Simulation summary

formula & symmetry & system & functional & formation energy [eV per atom] \\
\hline
Ce4Na4KRb7F24 & P1 & - & r2SCAN+U & -3.53 \\
Ba5Zn2B4O12F2 & C2/c & - & HSE06 & -2.80 \\
Cd2HgS3 & Cc & - & HSE06+D3 & -0.57 \\
Ca7Pt24GeO48 & Cmm2 & no spin & r2SCAN & -1.17 \\
Zn3CaO4 & Pm-3m & - & r2SCAN & -1.86 \\
W11CrZn12O48 & C2 & treated as non-magnetic & r2SCANh & -2.08 \\
PaLi3S4 & P2/c & - & r2SCAN & -1.70 \\
In7Ir2Zr & I4/mmm & - & r2SCAN & -0.32 \\
Cs2MgSnTe4 & I-42m & - & r2SCAN+rVV10 & -0.95 \\
ScGaN2 & Pna21 & - & r2SCAN & -1.23 \\
MoSn3Cu8Se4S8 & Cm & - & r2SCAN & -0.38 \\
pyrite-type copper disulfide & - & - & r2SCAN & -0.18 \\